neutral aqueous hydrolysis of SiF₃–OSi(OH)₃ (a cluster mimicking SiO₂) at the Si–O bond, 4 further explicit waters, in pure water, associative path | PBE0-D3(BJ)/SMD//B3LYP-D4 (remark: this method missed its lab check; the change with temperature is unreliable) | log10 of the Eyring rate per bond in s⁻¹ (80 °C, in pure water): 5.6 | log10 of the Eyring rate per bond in s⁻¹ (160 °C, in pure water): 5.1
H₃O⁺-mediated hydrolytic cleavage of the Si–Si bond in the silicon model cluster SiH(SiH₃)F-SiH₃ in aqueous acid, 3 further explicit waters, etchant at 1 mol/L, associative path | ωB97M-V/C-PCM//B3LYP-D4 (remark: this method missed its lab check; the change with temperature is unreliable; probably too high, as the hydronium must stay beside the bond) | log10 of the Eyring rate per bond in s⁻¹ (80 °C, 1 mol/L of etchant): -16.1 | log10 of the Eyring rate per bond in s⁻¹ (160 °C, 1 mol/L of etchant): -12.7
breaking of the silicon–silicon bond in Si(OH)₃-Si(SiH₃)(GeH₃)₂ (a molecular model of SiGe) by the F⁻ ion in water, 3 further explicit waters, etchant at 1 mol/L, associative path | ωB97M-V/C-PCM//B3LYP-D4 (remark: this method missed its lab check; the change with temperature is unreliable) | log10 of the Eyring rate per bond in s⁻¹ (80 °C, 1 mol/L of etchant): 4.8
H₃PO₄/H₃O⁺ etching step on Si(OH)₂-O in the Si(OH)₂O(SiH₂O)₄ ring model of SiO₂, cleaving its Si-O bond in water, 3 further explicit waters, etchant at 1 mol/L, its parts already together, associative path | LC-ωPBE-D3(BJ)/SMD//B3LYP-D4 (remark: this method missed its lab check; the change with temperature is unreliable) | log10 of the Eyring rate per bond in s⁻¹ (80 °C, 1 mol/L of preassociated etchant): 1.7 | log10 of the Eyring rate per bond in s⁻¹ (160 °C, 1 mol/L of preassociated etchant): 1.6
acid hydrolysis of the Hf–N bond by aqueous H₃O⁺ in the HfF₃-NH₂ cluster model of an oxidized hafnium nitride surface, 3 further explicit waters, etchant at 1 mol/L, hydrolysis | r2SCAN-D4/SMD//B3LYP-D4 (remark: this method missed its lab check; the change with temperature is unreliable; the metal has fewer neighbors than in many solids, so may react far more easily than its film; the metal may hold too few waters; ωB97M-V's barriers on metals are below measured ones) | log10 of the Eyring rate per bond in s⁻¹ (80 °C, 1 mol/L of etchant): 6.2 | log10 of the Eyring rate per bond in s⁻¹ (160 °C, 1 mol/L of etchant): 7.5
the aqueous cleavage of the Si-O bond of Si(CH2CH2CF3)(CH3)2-OSiH3 (a cluster model of a silylated oxide or low-k film) by F⁻, 3 further explicit waters, etchant at 1 mol/L, associative path | ωB97M-V/C-PCM//B3LYP-D4 (remark: this method missed its lab check; the change with temperature is unreliable) | log10 of the Eyring rate per bond in s⁻¹ (80 °C, 1 mol/L of etchant): -1.0
aqueous cleavage of the Ge-O bond of GeH(GeH3)2-OH (a cluster model of germanium) by water, 3 further explicit waters, in pure water, associative path | PBE0-D3(BJ)/SMD//B3LYP-D4 (remark: this method missed its lab check; the change with temperature is unreliable) | log10 of the Eyring rate per bond in s⁻¹ (80 °C, in pure water): -3.0 | log10 of the Eyring rate per bond in s⁻¹ (160 °C, in pure water): -1.5
aqueous cleavage of the Sn-O bond of Sn(OH)3-OGa(OH)2(H2O) (a cluster model of an oxide of In, Ga, Zn or Sn, such as IGZO or ITO) by water, 3 further explicit waters, in pure water, hydrolysis | PBE0-D3(BJ)/SMD//B3LYP-D4 (remark: this method missed its lab check; the change with temperature is unreliable; the metal has fewer neighbors than in many solids, so may react far more easily than its film; the metal may hold too few waters; ωB97M-V's barriers on metals are below measured ones; forms with a further bridge, which can be much lower, were left out) | log10 of the Eyring rate per bond in s⁻¹ (80 °C, in pure water): 6.6 | log10 of the Eyring rate per bond in s⁻¹ (160 °C, in pure water): 7.7
aqueous Si(OSiH₃)F₂-OSiH₃ + H₃PO₄ reaction (Si–O cleavage, SiO₂ cluster model), 4 further explicit waters, etchant at 1 mol/L, associative path | LC-ωPBE-D3(BJ)/SMD//B3LYP-D4 (remark: this method missed its lab check; the change with temperature is unreliable) | log10 of the Eyring rate per bond in s⁻¹ (80 °C, 1 mol/L of etchant): 2.9 | log10 of the Eyring rate per bond in s⁻¹ (160 °C, 1 mol/L of etchant): 2.8
Ge–Ge scission by F⁻ in aqueous media (germanium modeled as the Ge(OH)F₂–GeH₃ cluster), 3 further explicit waters, etchant at 1 mol/L, associative path | r2SCAN-D4/SMD//B3LYP-D4 (remark: this method missed its lab check; the change with temperature is unreliable; B3LYP-D4 and ωB97M-V disagree, so the saddle may be misplaced; ωB97M-V's barriers for Ge and SiGe are far above those from measured etch rates) | log10 of the Eyring rate per bond in s⁻¹ (80 °C, 1 mol/L of etchant): -7.5
aqueous cleavage of the Si-O bond of Si(SiH3)3-OH (a cluster model of silicon) by F⁻, 3 further explicit waters, etchant at 1 mol/L, associative path | ωB97M-V/SMD//B3LYP-D4 (remark: this method missed its lab check; rough, as its top isn't a saddle) | log10 of the Eyring rate per bond in s⁻¹ (25 °C, 1 mol/L of etchant): -1.7 | log10 of the second-order Eyring rate constant per bond in L mol⁻¹ s⁻¹ (25 °C, dilute limit): -1.7
OH⁻-induced Ge–Ge cleavage of GeH₂(GeH₃)-GeH₃ in water (cluster model for Ge), 2 further explicit waters, etchant at 1 mol/L, direct path with no adduct | PBE0-D3(BJ)/SMD//B3LYP-D4 (remark: this method missed its lab check; the change with temperature is unreliable; ωB97M-V's barriers for Ge and SiGe are far above those from measured etch rates) | log10 of the Eyring rate per bond in s⁻¹ (80 °C, 1 mol/L of etchant): -2.2
splitting of the silicon model compound SiH(SiH₃)₂-SiH₃ at the Si-Si bond by the OH⁻ anion in water, 3 further explicit waters, etchant at 1 mol/L, associative path | ωB97M-V/C-PCM//B3LYP-D4 (remark: this method missed its lab check; the change with temperature is unreliable) | log10 of the Eyring rate per bond in s⁻¹ (80 °C, 1 mol/L of etchant): 4.2
aqueous cleavage of the Si-H bond of SiH3-H by F⁻ with NH4⁺, 3 further explicit waters, etchant at 1 mol/L, its parts already together, associative path | DLPNO-CCSD(T)/CBS//B3LYP-D4 plus ωB97M-V/SMD solvation (remark: this method missed its lab check; the change with temperature is unreliable) | log10 of the Eyring rate per bond in s⁻¹ (80 °C, 1 mol/L of preassociated etchant): -1.9
aqueous AlCl₂(H₂O)-NHAl(OH)₂(H₂O) + H₃PO₄ reaction (Al–N cleavage, AlN cluster model), 3 further explicit waters, etchant at 1 mol/L, a path on which the metal first binds the new group | PBE0-D3(BJ)/SMD//B3LYP-D4 (remark: this method missed its lab check; the change with temperature is unreliable; the metal has fewer neighbors than in many solids, so may react far more easily than its film; the metal may hold too few waters; ωB97M-V's barriers on metals are below measured ones; forms with a further bridge, which can be much lower, were left out) | log10 of the Eyring rate per bond in s⁻¹ (80 °C, 1 mol/L of etchant): 4.6 | log10 of the Eyring rate per bond in s⁻¹ (160 °C, 1 mol/L of etchant): 6.3
aqueous oxidation of the Si-Si bond of SiH2-SiH2 in the ring SiH2(SiH2)5 (a cluster model of amorphous silicon) by peracetic acid, 3 further explicit waters, etchant at 1 mol/L, one-step oxidation | ωB97M-V/C-PCM//B3LYP-D4 (remark: this method missed its lab check; the change with temperature is unreliable) | log10 of the Eyring rate per bond in s⁻¹ (80 °C, 1 mol/L of etchant): -7.6